First-principles data

According to DFT-r2SCAN, the (La_Zr + Cl_O) complex in monoclinic ZrO2 (charge state +2, at the O site coordinated by 3 Zr at 2.05–2.16 Å) (remark: such values missed their lab check, which had only other elements) has a Zr 3d EB(defective) − EB(pristine) in the initial-state picture for an atom 2.9 Å from the defect centre of 0.62 eV, a Zr 3d EB(defective) − EB(pristine) in the initial-state picture for an atom 3.0 Å from the defect centre of 0.42 eV and a Zr 3d EB(defective) − EB(pristine) in the initial-state picture for an atom 3.3 Å from the defect centre of 0.54 eV.